DFT results

* TiFeSb [P4/nmm]: DFT (r2SCAN) energy of the cheapest swap of two unlike atoms 1.36 eV
* NbRbSe2 [Pnma]: r2SCAN+rVV10 energy of the cheapest swap of two unlike atoms 4.18 eV
* Co8Fe [I4/mmm]: DFT (r2SCAN) energy of the cheapest swap of two unlike atoms -0.05 eV
* CuZr2N3 [R-3m], elements: metals: DFT (r2SCAN) energy of the cheapest swap of two unlike atoms 2.95 eV
* trimanganese silicide [Fm-3m]: DFT (r2SCAN) energy of the cheapest swap of two unlike atoms 1.42 eV
* Cu3La3As4 [I-43d], elements: metals: r2SCAN+rVV10 (remark: another defect is cheaper) energy of the cheapest swap of two unlike atoms 4.28 eV
* Co7Ti4Si4 [P42/nmc]: DFT (r2SCAN) energy of the cheapest swap of two unlike atoms 2.51 eV
* AlNi5Co2 [P4/mmm], elements: metals: DFT (r2SCAN) energy of the cheapest swap of two unlike atoms 0.16 eV
* Al4OsSr [Pmma], elements: metals: DFT (r2SCAN) energy of the cheapest swap of two unlike atoms 2.05 eV
* GaMg2AgSe4 [I-42m]: r2SCAN+rVV10 energy of the cheapest swap of two unlike atoms 0.44 eV
* AlGe [P-1]: DFT (r2SCAN) energy of the cheapest swap of two unlike atoms 0.82 eV
* CsScTeSe [P-3m1], elements: metals: r2SCAN+rVV10 energy of the cheapest swap of two unlike atoms 3.71 eV